DFT results

[HSE06 + Boltzmann transport with a constant mean free path] orthorhombic Nb5Ga13 (#65), r²SCAN geometry, c < a < b setting (remark: not checked against measurements): orbital contribution to the transverse MR ratio (3-axis avg., B·λ = 100 T·nm) = 3.9 %, orbital contribution to the transverse MR ratio (3-axis avg., B·λ = 1000 T·nm) = 97 %, longitudinal orbital magnetoresistance Δρ/ρ at Bℓ = 100 T nm, averaged over three axes = 1.3 %, longitudinal orbital magnetoresistance Δρ/ρ at Bℓ = 1000 T nm, averaged over three axes = 18 %
[r2SCAN+rVV10] Al/F co-substituted polar orthorhombic ZrO2, Al at 6.25% of the cation sublattice and F at 3.12% of the anion sublattice, zero stress, single Zr30Al2O62F2 SQS, single domain, axis 1 ∥ long axis, axis 3 ∥ P (fluorite reference) (remark: not checked against measurements): piezoelectric strain coefficient d33 = -2.6 pm/V, piezoelectric strain coefficient d31 = -4.9 pm/V, piezoelectric strain coefficient d32 = -2.6 pm/V, piezoelectric strain coefficient d15 = -9.1 pm/V, piezoelectric strain coefficient d24 = 10.1 pm/V, thin-film piezoelectric coefficient d33,f along c, substrate-clamped = -4.73 pm/V
[harmonic transition-state theory on rev-vdW-DF2] H-elimination step cyclo[C(CH2CH3)CH2CH2CH2CH]* → cyclo[C(CH2CH3)CH2CH2CHCH]* + H* on an Ir(211) slab (remark: this method missed its lab check on barriers): log10 kf(200 °C) in s⁻¹ = 11.2, log10 kf(300 °C) in s⁻¹ = 11.5, log10 kf(400 °C) in s⁻¹ = 11.8, log10 kb (s⁻¹ per site, unit coverages) at 300 °C = 4.8, log10 of the reaction probability per gas-surface collision at 300 °C = 0.0
[r2SCAN+rVV10] Pca2₁ ZrO2 with 6.25% Be on cation sites, compensated by vacancies on 3.12% of O sites, zero stress, single Zr30Be2O62 SQS, single domain, axis 1 ∥ long axis, axis 3 ∥ P (fluorite reference): clamped-ion piezoelectric constant e33 = 0.57 C/m², internal-strain part of the piezoelectric stress constant e33 = -1.51 C/m², frozen-ion elastic constant C33 = 409 GPa
[r2SCAN+rVV10] non-crystalline Si2N2O, reaction Si-N + HBr → Si-Br + H-N of one molecule with one Si-N bond, one typical site, r(Si–N) = 1.78 Å, CN of attacked Si = 1 O + 3 N, CN of leaving N = 3 Si, θ(Si–N–Si) = 123°, 123° from the reacting bond (remark: a learned potential made the glass; the molecule splits at another bond first; the attacked bond doesn't fully break): ΔZPE of reaction (vs. free molecule + bare glass) = 0.18 eV
[RPBE//rev-vdW-DF2] CH2CO on Ru(10-15) (remark: the same calculation in rev-vdW-DF2 missed its lab check on binding energies): G_ads (harmonic), 10 Pa, 200 °C = 0.11 eV, G_ads (harmonic), 10 Pa, 300 °C = 0.39 eV, G_ads (harmonic), 10 Pa, 400 °C = 0.67 eV
[PBEsol ΔSCF on r2SCAN+rVV10 geometries] bare Al(111), surface Al atom (bonded to 6 Al, and to N of the adsorbate; 0.3 Å above the adsorbate-free surface's top heavy atom) beside intact adsorbed NH3, coverage 0.91 per nm² (remark: its lab check passed, but had no case like this): Al 2p3/2 core-level binding energy (CLBE, Fermi-level reference, aligned to one measured peak) = 73.10 eV, EB(Al 2p3/2) − EB(substrate Al 2p3/2) = 0.46 eV
[ωB97M(2)//PBE0-D3(BJ)] gas-phase reaction AlMe2(SiMe3) → AlMe2 + SiMe3 (remark: not checked against measurements): BDE at 298 K = 287.1 kJ/mol